Calculated properties

## clean Al(111), surface Al atom (bonded to 9 Al, and to F of the adsorbate; 0.3 Å above the adsorbate-free surface's top heavy atom; one of 3 alike) beside intact adsorbed MoF6, adsorbed at a surface density of 0.91 × 10¹⁴ per cm²
r2SCAN on r2SCAN+rVV10 geometries results
remark: at best metastable, as a reacted form is lower
ground-state Bader charge of Al: 0.69 e
q_Bader(Al) with the core hole (hole charge included): -0.53 e
full span of initial-state Al 2p3/2 XPS shifts within the set of like atoms (highest − lowest): 0.05 eV

## a-In–Ga–Zn–O with cation ratio In:Ga:Zn = 1:3:6, O atom (bonded to 1 Ga and 3 Zn; 2.67 Å from the defect) at an O vacancy with one H 2.9 Å away (charge -1; as H on metal; the missing O was bonded to 1 Ga and 2 Zn; the metals nearest to the vacant site are Ga at 1.5 Å, Zn at 1.7 Å, Zn at 1.8 Å, Zn at 2.7 Å and Ga at 3.3 Å)
r²SCAN results
remark: not checked against measurements; a learned potential made the glass; metals trap two of the electrons, and in HSE06 such forms are almost never as stable as charge +1; without the cell's charged background, about 0.2 eV higher per unit of positive charge; with the core hole its sign may differ
O 1s BE shift (initial state only) vs. mean O BE of the defect-free film: -0.11 eV
initial-state O 1s core-level binding energy shift relative to the same atom in the defect-free structure: -0.35 eV

## w-AlN, Ge-vacancy pair (GeAl–VN), charge +1, spin 1/2, about Cs symmetry, nucleus: Al with 3 N at 1.86 to 1.87 Å, 3.14 Å from the atom with the most spin
HSE06 results
remark: the isotropic part lacks core polarization
²⁷Al principal hyperfine constant Aii (smallest in magnitude): 60.5 MHz
²⁷Al principal hyperfine constant Aii (middle in magnitude): 61.0 MHz
largest-magnitude principal component of A(²⁷Al): 86.8 MHz

## layered hexagonal (held flat) ZnO with La on 4.17% of the cation sites and compensating vacancies on 2.08% of the cation sites, stress-free, one quasi-random Zn45La2O48 cell
r2SCAN+rVV10 results
average QTAIM atomic charge of Zn: 1.30 e
average QTAIM atomic charge of La: 2.06 e
average QTAIM atomic charge of O: -1.31 e

## α-quartz SiO₂, Tc-on-Si substitution (TcSi), charge -1, spin 2, about C2 symmetry, nucleus: Si with 4 O at 1.57 to 1.63 Å, 3.29 Å from the atom with the most spin, mean of 2 alike
r2SCAN on HSE06 geometries results
remark: the isotropic part lacks core polarization
isotropic part of the ²⁹Si hyperfine tensor: -9.66 MHz
silicon-29 dipolar hyperfine coupling constant (A∥ − A_iso)/2: -0.75 MHz

## unsupported 5-cation-layer Hf₀.₅Zr₀.₅O₂ (101) slab cleaved from the tetragonal P42/nmc phase, Miller indices referred to a 3.6 × 3.6 × 5.2 Å cell, alternating Hf and Zr planes, 3 NH₃ adsorbed per 45 Å² cell on each surface
r2SCAN+rVV10 results
remark: not checked against measurements; it may have no barrier to the lower form; only metastable
in-plane polar displacement of cations relative to anions at the film centre (magnitude): 0.038 Å
absolute value of the out-of-plane polar displacement u_OOP (cations relative to anions, slab centre): 0.004 Å

## hexagonal Re (P6₃/mmc), unsupported nanowire of diameter 0.56 nm with its axis along [101̄0], made, periodic cell of 8 atoms, current parallel to the wire, at 300 K
PBEsol + non-self-consistent spin-orbit coupling on rescaled r2SCAN geometries results
remark: not checked against measurements
ballistic Landauer conductance: 3.78 G₀
G_ballistic/A: 1.20 ×10¹⁵ S/m²
ballistic conductance per unit area normalised by its bulk value: 1.23
σ/σ_bulk (same constant τ): 0.701

## LaAlO₃ in the amorphous state, reaction Al-O + H2O → Al-OH + H-O of one molecule with one Al-O bond, one typical bond, r(Al–O) = 1.78 Å, CN(attacked Al) = 4 O, CN(leaving O) = 2 Al + 1 La, θ at O = 114°, 122° relative to the bond
r2SCAN+rVV10 results
remark: barely checked against measurements; a learned potential made the glass; other bonds change too; probably about 0.2 eV too low, to judge by coupled cluster on molecules; the search is unsure in glasses with a metal; includes the molecule's move from another atom, where it may react more easily
activation energy relative to the molecule's lowest-energy state next to the bond: 1.57 eV

## 4H-SiC(0001̄) with single-bilayer steps and hydrogen passivation everywhere but the reaction site, reaction H(g) + F* → HF(g) (abstraction by a radical) at a surface Si atom at a step's edge, H on an adjacent Si, 2.62 nm² surface cell
r2SCAN+rVV10 results
R(H-F) in the transition-state geometry, new bond: 1.09 Å
TS bond length of the Si–F bond that is cleaved: 2.08 Å
lower bound on the magnitude of the imaginary frequency at the transition state: 595 1/cm

## monoclinic ScAl₇N₈ (Cm), Ba-on-Al substitution (BaAl), chemically ordered alloy, 2a site, 4 N neighbors, mean bond length 1.91 Å
HSE06 results
remark: a lower state may be missing; not checked against measurements
zero-phonon line for electron capture in charge state 0: 3.92 eV
lattice relaxation energy for electron capture by the 0 charge state: 0.83 eV
mean phonon energy Eph for capture of an electron by the 0 charge state: 67 meV
lower limit of the Huang-Rhys parameter for electron capture at q = 0: 12.4
classical electron capture barrier ΔEb (initial charge 0): 2.86 eV
PL band maximum ħω_max for radiative capture of a CBM electron in charge state 0: 3.09 eV

## amorphous GaZnO_x (Ga/Zn = 1/1), 19 non-hydroxyl O atoms (those within 4 Å of the defect) at an O vacancy holding two H (charge +2; as one H on metal and a hydroxyl; the missing O was bonded to 2 Ga and 1 Zn; nearest metals Ga at 1.5 Å, Zn at 2.4 Å, Ga at 2.5 Å, Zn at 3.1 Å and Zn at 3.3 Å)
r²SCAN results
remark: not checked against measurements; a learned potential made the glass; without the cell's charged background, about 0.2 eV higher per unit of positive charge
site-averaged initial-state O 1s CLBE shift relative to the same sites without the defect: 0.25 eV

## substitutional Cr on the W site in freestanding 2H-WTe₂ monolayer
HSE06 results
remark: such values missed their lab check
trap level Et − Ev (+/0): -0.12 eV
trap depth Ec − Et (+/0): 1.64 eV
(+1/0) charge transition level relative to the vacuum level: -5.11 eV
trap level Et − Ev (0/-): 1.11 eV
trap depth Ec − Et (0/-): 0.42 eV
(0/-1) charge transition level relative to the vacuum level: -3.89 eV

## monoclinic ZrO2 (P21/c), As on O's site, on the O site with 3 Zr neighbours at a mean 2.09 Å, net spin 1 μB at charge 0 and 0 μB at charge -1
HISS results
remark: it has rearranged away from the named sites; one charge is never the lowest (negative U); the host also self-traps holes; such values missed their lab check
vertical transition energy for radiative hole capture, initial charge state -1: 3.04 eV
vertical excitation energy from the VBM to the defect level, initial charge state 0: 4.95 eV

## splitting of adsorbed CO into carbon and oxygen adatoms on the (321) surface of molybdenum precovered with 9.0 CO per square nanometer, in-plane cell area 1.11 nm²
harmonic transition-state theory on RPBE//rev-vdW-DF2 results
remark: the surface itself rearranges; the layer rearranges into a lower form than its reference; the layer has a lower arrangement that the search missed; counts from the reactant's rearranged layer; the search may have missed a lower arrangement of the layer; no saddle was found on the path
base-10 logarithm of the forward reaction rate constant in s⁻¹ at 200 °C: 13.0
base-10 logarithm of the forward reaction rate constant in s⁻¹ at 300 °C: 13.1
base-10 logarithm of the forward reaction rate constant in s⁻¹ at 400 °C: 13.1

## acid ionization of [Co(C₂H₈N₂)(H₂O)₄]³⁺ in water to H⁺ and the conjugate base [Co(C₂H₈N₂)(OH)(H₂O)₃]²⁺, ligand, in any protonation state: ethylenediamine
ωB97M-V/SMD//B3LYP-D4 with 12 explicit outer waters results
remark: this method missed its lab check; the method's mean absolute error on like measurements is 1.6 log units
pK_a at 25 °C: 3.7
standard reaction Gibbs energy at 25 °C: 21.2 kJ/mol

## Si(111)-2×2 with adatoms plus rest atoms, clean, S atom (in SH; bonded to H, and to Si of the surface) of reacted H2S (split into SH (on Si) and H (on Si)), adsorbed at a surface density of 0.65 × 10¹⁴ per cm²
PBEsol ΔSCF on r2SCAN+rVV10 geometries results
remark: its lab check passed, but had no case like this; the real surface's full reconstruction is left out; other products may be lower
S 2p3/2 core ionization energy (relative to the vacuum level of the surface with no adsorbate, calibrated using one experimental peak): 167.22 eV

## clean Cu(111), band of the antisymmetric Cu-O stretch of O bonded to three Cu (2 modes per cell) at the reacting site after the step MoO2Cl2 → MoOCl2* + O*, in-plane cell area of 0.9 nm²
r2SCAN+rVV10 results
remark: not checked against measurements; the product may have lower forms
out-of-plane IR intensity per cell: 0.0 km/mol

## bond scission of adsorbed CFO that gives CF* and O* on platinum (111)
optB88-vdW//rev-vdW-DF2 results
remark: not checked against measurements
reaction energy with each species adsorbed separately: 0.56 eV

## orthorhombic Si₂CN₄ (Aea2), Li-on-Si substitution (LiSi)
DD-RSH-CAM results
trap level Et − Ev (2-/3-): 3.55 eV
trap depth Ec − Et (2-/3-): 3.90 eV

## one Sb atom on free-standing pristine monolayer InSe
rev-vdW-DF2 on r2SCAN+rVV10 geometries results
remark: not checked against measurements; assumes that the spin changes freely
barrier to cross the sheet from its most stable binding site: 1.15 eV

## one Ag atom filling a single Ni vacancy 3.3 Å beneath the Ni/Si-terminated (010) facet of NiSi, b < a < c setting
rev-vdW-DF2 results
perpendicular height of silver measured from the outermost atoms of the clean surface: -3.24 Å
deviation of the silver atom from the regular lattice position: 0.10 Å
d_min(Ag–Si): 2.42 Å
d_min(Ag–Ni): 2.68 Å
atoms-in-molecules (AIM) charge of silver: -0.47 e
greatest distance moved by a host atom: 0.24 Å

## wurtzite GaN (P63mc), Fe on Ga's site next to interstitial Li, charge +1, spin 5/2, about Cs symmetry, nucleus: N with 3 Ga at 1.94 to 1.95 Å and 1 Fe at 1.96 Å, 1.96 Å from the atom with the most spin, mean of 2 alike
r2SCAN on HSE06 geometries results
remark: in a test radical the isotropic part was over 25% off the all-electron value
isotropic hyperfine parameter A_iso of ¹⁴N: 6.11 MHz
¹⁴N dipolar HFCC A_dip (A∥ = A_iso + 2A_dip): 1.06 MHz

## Si–H bond oxidation in SiH₃-H by aqueous ClO⁻, stepwise oxidative pathway, 1 M etchant, 3 added explicit waters
ωB97M-V/C-PCM//B3LYP-D4 results
remark: this method missed its lab check; the change with temperature is unreliable; only the oxidant's O transfer was searched, and its Cl transfer may be much faster
log10 of the pseudo-first-order Eyring rate constant per bond in s⁻¹ at 80 °C and 1 mol/L etchant: -1.7

## orthorhombic Ru₂Si (Pnma), freestanding 0.7 nm (100) film, atomic layers: 16, termination: Ru on Si (both faces), unrelaxed first interlayer spacing: 0.18 Å, temperature: 300 K, current direction: [001]
PBEsol on rescaled r2SCAN geometries results
remark: not checked against measurements; functionals differ widely on its moments
width-normalized ballistic conductance: 3.28 G₀/nm
G_ballistic/A: 0.363 ×10¹⁵ S/m²
ballistic conductance per unit area normalised by its bulk value: 0.664
σ/σ_bulk (same constant τ): 0.373